Calculated properties

Compound, Symmetry, Theory, Result
Ba3GeTeS4, Pnma, HSEsol, atomic volume 29.0 A^3/atom
Ba3Nb2Tc2O12, Amm2, r2SCAN, theoretical density 6.29 g/cc; energy of cohesion 6.17 eV/atom